First-principles data

Formula, Symmetry, Functional, Result, experimental value
Nd5B4C4S5, Cmce, r2SCAN+rVV10, volumetric mass density 5.50 g/cc; energy above the lowest-energy combination of other phases 10 meV/atom; density of states at the Fermi level 0.07 per eV per atom, -
HgZnBe2Te4, I-4, r2SCAN+rVV10, shear modulus 28 GPa; E 72 GPa, -
Na2TeO4, Pbam, HSE06, calculated minimum direct band gap 3.57 eV; volumetric mass density 4.49 g/cc; energy above the lowest-energy combination of other phases 23 meV/atom, "Na2TeO4 (orthorhombic, Pbcn): density 4.28 g/cm³ (measured density)"
Al1 As1 Cs2 S1, Pbam, HSE06+D3, calculated minimum direct band gap 2.38 eV; calculated energy gap including spin-orbit interaction 2.38 eV; volumetric mass density 4.21 g/cc; energy above the lowest-energy combination of other phases 24 meV/atom, -